[r²SCAN] YCo2SiB (I4mm): average volume per atom = 12.9 Å³ per atom
[r2SCAN+rVV10] C15H9BrClN2O3Re (P-1, No. 2): effective hole mass 7° away from the [10−1] direction = 17 m0, effective hole mass 13° away from the [1−11] direction = 40 m0
[HSE] ordered Rb0.5K0.5VBr4 (R-3, No. 148): calculated min. direct gap = 3.23 eV
[r2SCAN+rVV10] Y6AsP2Te3 (C2/m): average volume per atom = 26.0 Å³ per atom
[r2SCAN+rVV10] Cl2S4SbTl5 (Amm2, No. 38): average atomic basin volume of thallium from Bader analysis = 31.3 Å³, average atomic basin volume of antimony from Bader analysis = 18.5 Å³, average atomic basin volume of sulfur from Bader analysis = 30.1 Å³, average atomic basin volume of chlorine from Bader analysis = 31.8 Å³
[r2SCAN+U+rVV10] CuC2O4·3H2O (Pcca, No. 54): electron occupation of the 3d subshell per copper atom = 9.2, occupied Cu 3d band center relative to the valence band maximum = -3.52 eV, electron occupation of the 1s subshell per hydrogen atom = 0.4, occupied H 1s band center relative to the valence band maximum = -7.80 eV, electron occupation of the 2p subshell per carbon atom = 1.9, occupied C 2p band center relative to the valence band maximum = -6.91 eV
[r2SCAN+rVV10] Br6CeSb (C2/m, No. 12): conduction-band effective mass along the [10−1] axis = 1.5 m0, conduction-band effective mass along the [101] axis = 13 m0
[r²SCAN] AgAuCa2 (P21/m, No. 11): real part ε1 of the complex permittivity for 633 nm light = -6.2, Im(ε) at 633 nm = 9.9
[r²SCAN] I4K2MoO14 (C2/c, No. 15): average electron effective mass = 1.90 m0
[HSE] AgInO8Se2 (C2/m, No. 12): calculated min. direct gap = 3.01 eV, calculated E_gap with SO coupling = 2.76 eV
[r²SCAN] BS5Ta4 (C2/m, No. 12): electronic density of states N(EF) with SO coupling = 0.21 per eV per atom, cohesive energy per atom with spin-orbit coupling (SOC) = 6.24 eV atom⁻¹
[r²SCAN] B2C2Ca (P4/mbm, No. 127): electric field gradient Vzz at Ca = -0.64 ×10²¹ V/m², asymmetry parameter η of the Ca EFG tensor = 0.00, Ca NQCC (absolute value) = 0.634 MHz, highest ν_NQR(Ca) = 0.136 MHz, electric field gradient Vzz at B = 2.54 ×10²¹ V/m², asymmetry parameter η of the B EFG tensor = 0.16